Calculations on Pd on Si's site in 4H-SiC (P63mc) (4H polytype, charge 0, spin 1, on the hexagonal site of Si, about Cs symmetry, nucleus: C with 4 Si at 1.88 to 1.89 Å, 4.76 Å from the atom with the most spin, mean of 3 alike) with HSE06 (remark: the ground state is unsure) yield a principal ¹³C hyperfine coupling constant of smallest magnitude of 5.89 MHz, an intermediate-magnitude principal value of the ¹³C hyperfine tensor of 5.96 MHz, a principal ¹³C hyperfine coupling constant of largest magnitude of 10.2 MHz and a core spin-polarisation contribution to the ¹³C Fermi contact term of -1.32 MHz.
Calculations on substitutional vanadium in C (carbon) (Fd-3m) (charge 0, spin 1/2, about D2d symmetry, nucleus: C with 4 C at 1.53 to 1.55 Å, 3.92 Å from the atom with the most spin, mean of 4 alike) with HSE06 yield a principal ¹³C hyperfine coupling constant of smallest magnitude of -0.89 MHz, an intermediate-magnitude principal value of the ¹³C hyperfine tensor of -1.32 MHz, a principal ¹³C hyperfine coupling constant of largest magnitude of -1.47 MHz and a core spin-polarisation contribution to the ¹³C Fermi contact term of 0.18 MHz.